Calculated properties

Within r2SCAN+D3(BJ), P substituting for O (5-fold site) in orthorhombic lanthanum vanadite (1 in 24) (remark: not the ground state) is found to have a total magnetization of the cell of 15 Bohr magnetons and a largest local magnetic moment (spin contribution) of 1.565 Bohr magnetons.
The (100) surface plane of PtNi2 (C2/m) (15.4 Å film) was studied in r2SCAN+rVV10, where its near-Fermi-level density of states (DOS, window half-width ≈ 0.2 eV) equals 0.892 states/eV per atom, its spin polarization ratio near the Fermi energy equals -71.64 % and its largest local magnetic moment (spin contribution) equals 1.083 Bohr magnetons.
Cl substituting for Se in Cu2PdGeSe4 (I-42m) (1 in 16) was studied in r2SCAN meta-GGA, where its near-Fermi-level density of states (DOS, window half-width ≈ 0.4 eV) equals 0.475 states/eV per atom.
The (11-20) surface plane of TaSnSe2 (P6_3/mmc) (5.1 Å film) was studied in r2SCAN meta-GGA, where its mean nearest-neighbour (NN) spacing equals 2.630 angstrom, its z_max − z_min of the slab's atomic positions equals 3.841 angstrom and its separation of the closest pair of atoms equals 2.484 angstrom.